Computed values

- Tl3Co(NO2)6 (space group Fm-3): r2SCAN+rVV10 shear modulus G 14 GPa, elastic modulus (E) 37 GPa
- Sc2ZrN3 (space group Immm), interstitial Cl: r²SCAN (remark: with one N atom pushed out of its site, with the framework broken) single-atom chlorine binding energy in the host -6.11 eV
- CuCrTeO6 (space group Pnn2), (110) surface plane: r2SCAN+U work function Φ 6.8 eV
- LaRhGe3 (space group I4mm), (100) surface plane: PBEsol surface energy σ 1.1 J/m2